Relaxed structures from a DFT study of AlAs (F-43m); in compression along [100]

They can include metastable forms, forms that only their symmetry keeps from distorting, and reference structures, such as a clean host or a free molecule. Many lattices were held, and may come from another functional.

The crystal (AlAs), relaxed in r2SCAN with its compressive strain held at 0.8% and its other strains free:
{"group": "I-4m2", "cell": {"a": 4.023, "c": 5.63}, "sites": [["Al", "2a", 0, 0, 0], ["As", "2d", 0, 0.5, 0.75]]}

The crystal (AlAs), relaxed in r2SCAN with its compressive strain held at 2% and its other strains free:
{"group": "I-4m2", "cell": {"a": 4.039, "c": 5.562}, "sites": [["Al", "2a", 0, 0, 0], ["As", "2d", 0, 0.5, 0.75]]}

The crystal (AlAs), relaxed in r2SCAN with its compressive strain held at 4% and its other strains free:
{"group": "I-4m2", "cell": {"a": 4.067, "c": 5.448}, "sites": [["Al", "2a", 0, 0, 0], ["As", "2d", 0, 0.5, 0.75]]}

The crystal (AlAs), relaxed in r2SCAN with its compressive strain held at 6% and its other strains free:
{"group": "I-4m2", "cell": {"a": 4.097, "c": 5.335}, "sites": [["Al", "2a", 0, 0, 0], ["As", "2d", 0, 0.5, 0.75]]}

The crystal (AlAs), relaxed in r2SCAN with its compressive strain held at 8% and its other strains free:
{"group": "I-4m2", "cell": {"a": 4.128, "c": 5.221}, "sites": [["Al", "2a", 0, 0, 0], ["As", "2d", 0, 0.5, 0.75]]}

The crystal (AlAs), relaxed in r2SCAN with its compressive strain held at 10% and its other strains free:
{"group": "I-4m2", "cell": {"a": 4.16, "c": 5.108}, "sites": [["Al", "2a", 0, 0, 0], ["As", "2d", 0, 0.5, 0.75]]}

The crystal (AlAs), relaxed in r2SCAN with its compressive strain held at 12% and its other strains free:
{"group": "I-4m2", "cell": {"a": 4.192, "c": 4.994}, "sites": [["Al", "2a", 0, 0, 0], ["As", "2d", 0, 0.5, 0.75]]}

The crystal (AlAs), relaxed in r2SCAN with its compressive strain held at 14% and its other strains free:
{"group": "I-4m2", "cell": {"a": 4.225, "c": 4.881}, "sites": [["Al", "2a", 0, 0, 0], ["As", "2d", 0, 0.5, 0.75]]}

The crystal (AlAs), relaxed in r2SCAN with its compressive strain held at 16% and its other strains free:
{"group": "I-4m2", "cell": {"a": 4.258, "c": 4.767}, "sites": [["Al", "2a", 0, 0, 0], ["As", "2d", 0, 0.5, 0.75]]}

The crystal (AlAs), relaxed in r2SCAN with its compressive strain held at 18% and its other strains free:
{"group": "I-4m2", "cell": {"a": 4.291, "c": 4.654}, "sites": [["Al", "2a", 0, 0, 0], ["As", "2d", 0, 0.5, 0.75]]}

The crystal (AlAs), relaxed in r2SCAN with its compressive strain held at 20% and its other strains free:
{"group": "I-4m2", "cell": {"a": 4.324, "c": 4.54}, "sites": [["Al", "2a", 0, 0, 0], ["As", "2d", 0, 0.5, 0.75]]}

The crystal (AlAs), relaxed in r2SCAN with its compressive strain held at 22% and its other strains free:
{"group": "I-4m2", "cell": {"a": 4.358, "c": 4.427}, "sites": [["Al", "2a", 0, 0, 0], ["As", "2d", 0, 0.5, 0.75]]}

The crystal (AlAs), relaxed in r2SCAN with its compressive strain held at 24% and its other strains free:
{"group": "I-4m2", "cell": {"a": 4.393, "c": 4.313}, "sites": [["Al", "2a", 0, 0, 0], ["As", "2d", 0, 0.5, 0.75]]}

The crystal (AlAs), relaxed in r2SCAN with its compressive strain held at 26% and its other strains free:
{"group": "I-4m2", "cell": {"a": 4.427, "c": 4.2}, "sites": [["Al", "2a", 0, 0, 0], ["As", "2d", 0, 0.5, 0.75]]}

The crystal (AlAs), relaxed in r2SCAN with its compressive strain held at 28% and its other strains free:
{"group": "I-4m2", "cell": {"a": 4.462, "c": 4.086}, "sites": [["Al", "2a", 0, 0, 0], ["As", "2d", 0, 0.5, 0.75]]}

The crystal (AlAs), relaxed in r2SCAN with its compressive strain held at 30% and its other strains free:
{"group": "I-4m2", "cell": {"a": 4.497, "c": 3.973}, "sites": [["Al", "2a", 0, 0, 0], ["As", "2d", 0, 0.5, 0.75]]}

The crystal (AlAs), relaxed in PBEsol with its compressive strain held at 0.8% and its other strains free:
{"group": "I-4m2", "cell": {"a": 4.023, "c": 5.63}, "sites": [["Al", "2a", 0, 0, 0], ["As", "2d", 0, 0.5, 0.75]]}

The crystal (AlAs), relaxed in PBEsol with its compressive strain held at 2% and its other strains free:
{"group": "I-4m2", "cell": {"a": 4.04, "c": 5.562}, "sites": [["Al", "2a", 0, 0, 0], ["As", "2d", 0, 0.5, 0.75]]}

The crystal (AlAs), relaxed in PBEsol with its compressive strain held at 4% and its other strains free:
{"group": "I-4m2", "cell": {"a": 4.069, "c": 5.448}, "sites": [["Al", "2a", 0, 0, 0], ["As", "2d", 0, 0.5, 0.75]]}

The crystal (AlAs), relaxed in PBEsol with its compressive strain held at 6% and its other strains free:
{"group": "I-4m2", "cell": {"a": 4.1, "c": 5.335}, "sites": [["Al", "2a", 0, 0, 0], ["As", "2d", 0, 0.5, 0.75]]}

The crystal (AlAs), relaxed in PBEsol with its compressive strain held at 8% and its other strains free:
{"group": "I-4m2", "cell": {"a": 4.132, "c": 5.221}, "sites": [["Al", "2a", 0, 0, 0], ["As", "2d", 0, 0.5, 0.75]]}

The crystal (AlAs), relaxed in PBEsol with its compressive strain held at 10% and its other strains free:
{"group": "I-4m2", "cell": {"a": 4.164, "c": 5.108}, "sites": [["Al", "2a", 0, 0, 0], ["As", "2d", 0, 0.5, 0.75]]}

The crystal (AlAs), relaxed in PBEsol with its compressive strain held at 12% and its other strains free:
{"group": "I-4m2", "cell": {"a": 4.197, "c": 4.994}, "sites": [["Al", "2a", 0, 0, 0], ["As", "2d", 0, 0.5, 0.75]]}

The crystal (AlAs), relaxed in PBEsol with its compressive strain held at 14% and its other strains free:
{"group": "I-4m2", "cell": {"a": 4.23, "c": 4.881}, "sites": [["Al", "2a", 0, 0, 0], ["As", "2d", 0, 0.5, 0.75]]}

The crystal (AlAs), relaxed in PBEsol with its compressive strain held at 16% and its other strains free:
{"group": "I-4m2", "cell": {"a": 4.264, "c": 4.767}, "sites": [["Al", "2a", 0, 0, 0], ["As", "2d", 0, 0.5, 0.75]]}

The crystal (AlAs), relaxed in PBEsol with its compressive strain held at 18% and its other strains free:
{"group": "I-4m2", "cell": {"a": 4.299, "c": 4.654}, "sites": [["Al", "2a", 0, 0, 0], ["As", "2d", 0, 0.5, 0.75]]}

The crystal (AlAs), relaxed in PBEsol with its compressive strain held at 22% and its other strains free:
{"group": "I-4m2", "cell": {"a": 4.368, "c": 4.427}, "sites": [["Al", "2a", 0, 0, 0], ["As", "2d", 0, 0.5, 0.75]]}

The crystal (AlAs), relaxed in PBEsol with its compressive strain held at 24% and its other strains free:
{"group": "I-4m2", "cell": {"a": 4.403, "c": 4.313}, "sites": [["Al", "2a", 0, 0, 0], ["As", "2d", 0, 0.5, 0.75]]}

The crystal (AlAs), relaxed in PBEsol with its compressive strain held at 20% and its other strains free:
{"group": "I-4m2", "cell": {"a": 4.333, "c": 4.54}, "sites": [["Al", "2a", 0, 0, 0], ["As", "2d", 0, 0.5, 0.75]]}

The crystal (AlAs), relaxed in RPBE with its compressive strain held at 0.8% and its other strains free:
{"group": "I-4m2", "cell": {"a": 4.089, "c": 5.723}, "sites": [["Al", "2a", 0, 0, 0], ["As", "2d", 0, 0.5, 0.75]]}

The crystal (AlAs), relaxed in RPBE with its compressive strain held at 2% and its other strains free:
{"group": "I-4m2", "cell": {"a": 4.105, "c": 5.653}, "sites": [["Al", "2a", 0, 0, 0], ["As", "2d", 0, 0.5, 0.75]]}

The crystal (AlAs), relaxed in RPBE with its compressive strain held at 4% and its other strains free:
{"group": "I-4m2", "cell": {"a": 4.132, "c": 5.538}, "sites": [["Al", "2a", 0, 0, 0], ["As", "2d", 0, 0.5, 0.75]]}

The crystal (AlAs), relaxed in RPBE with its compressive strain held at 6% and its other strains free:
{"group": "I-4m2", "cell": {"a": 4.162, "c": 5.423}, "sites": [["Al", "2a", 0, 0, 0], ["As", "2d", 0, 0.5, 0.75]]}

The crystal (AlAs), relaxed in RPBE with its compressive strain held at 8% and its other strains free:
{"group": "I-4m2", "cell": {"a": 4.192, "c": 5.307}, "sites": [["Al", "2a", 0, 0, 0], ["As", "2d", 0, 0.5, 0.75]]}

The crystal (AlAs), relaxed in RPBE with its compressive strain held at 10% and its other strains free:
{"group": "I-4m2", "cell": {"a": 4.224, "c": 5.192}, "sites": [["Al", "2a", 0, 0, 0], ["As", "2d", 0, 0.5, 0.75]]}

The crystal (AlAs), relaxed in RPBE with its compressive strain held at 12% and its other strains free:
{"group": "I-4m2", "cell": {"a": 4.256, "c": 5.076}, "sites": [["Al", "2a", 0, 0, 0], ["As", "2d", 0, 0.5, 0.75]]}

The crystal (AlAs), relaxed in RPBE with its compressive strain held at 14% and its other strains free:
{"group": "I-4m2", "cell": {"a": 4.289, "c": 4.961}, "sites": [["Al", "2a", 0, 0, 0], ["As", "2d", 0, 0.5, 0.75]]}

The crystal (AlAs), relaxed in RPBE with its compressive strain held at 16% and its other strains free:
{"group": "I-4m2", "cell": {"a": 4.322, "c": 4.846}, "sites": [["Al", "2a", 0, 0, 0], ["As", "2d", 0, 0.5, 0.75]]}

The crystal (AlAs), relaxed in RPBE with its compressive strain held at 18% and its other strains free:
{"group": "I-4m2", "cell": {"a": 4.357, "c": 4.73}, "sites": [["Al", "2a", 0, 0, 0], ["As", "2d", 0, 0.5, 0.75]]}

The crystal (AlAs), relaxed in RPBE with its compressive strain held at 20% and its other strains free:
{"group": "I-4m2", "cell": {"a": 4.389, "c": 4.615}, "sites": [["Al", "2a", 0, 0, 0], ["As", "2d", 0, 0.5, 0.75]]}

The crystal (AlAs), relaxed in RPBE with its compressive strain held at 24% and its other strains free:
{"group": "I-4m2", "cell": {"a": 4.46, "c": 4.384}, "sites": [["Al", "2a", 0, 0, 0], ["As", "2d", 0, 0.5, 0.75]]}

The crystal (AlAs), relaxed in RPBE with its compressive strain held at 26% and its other strains free:
{"group": "I-4m2", "cell": {"a": 4.495, "c": 4.269}, "sites": [["Al", "2a", 0, 0, 0], ["As", "2d", 0, 0.5, 0.75]]}

The crystal (AlAs), relaxed in RPBE with its compressive strain held at 28% and its other strains free:
{"group": "I-4m2", "cell": {"a": 4.531, "c": 4.153}, "sites": [["Al", "2a", 0, 0, 0], ["As", "2d", 0, 0.5, 0.75]]}

The crystal (AlAs), relaxed in RPBE with its compressive strain held at 22% and its other strains free:
{"group": "I-4m2", "cell": {"a": 4.424, "c": 4.5}, "sites": [["Al", "2a", 0, 0, 0], ["As", "2d", 0, 0.5, 0.75]]}
